Simulation summary

compound & symmetry & method & formation energy [eV/atom] \\
\hline
Ti$_{2}$Si$_{2}$O$_{7}$ & C2/m & r2SCAN & -3.0 \\
RbVO$_{2}$ & P2$_{1}$2$_{1}$2$_{1}$ & r²SCAN+U & -2.1 \\
SrGeN$_{2}$ & I$\bar{4}$m2 & r2SCAN & -0.5 \\
SrCeN$_{2}$ & P4/nmm & r2SCAN & -1.3 \\
SrVI$_{6}$ & R3 & r²SCAN+rVV10 & -1.0 \\
Ba$_{3}$Ca$_{3}$TlBi$_{2}$ & P$\bar{6}$2m & r²SCAN+rVV10 & -0.9 \\
CaNb$_{2}$N$_{2}$ & P$\bar{3}$m1 & r2SCAN & -1.0 \\
Li2Rh3B2 & Pbam & r2SCAN & -0.5 \\